Simulation summary

HSE12s gives beta-U3O8 (remark: doubtful: it includes the strain energy of another functional's geometry) a relative total energy (Cmmm phase taken as zero) of -18.27 meV per atom. optB88-vdW predicts that NbSi [F-43m] (remark: doubtful: it includes the strain energy of another functional's geometry) has a relative total energy (Cmmm phase taken as zero) of 1086 meV per atom.